Calculated properties

According to DFT-r2SCAN, nitrogen at the (001) twist boundary (Σ5) of fcc iridium (areal solute density 1.35 atoms/nm²) (remark: this method missed its lab check) has a most negative segregation energy among the sites, from the most stable site in bulk Ir (negative = attractive) of -1.57 eV.